Calculated properties

1. Sn2PtS4Se2 (space group C2/m): rVV10 formation enthalpy -0.46 eV/atom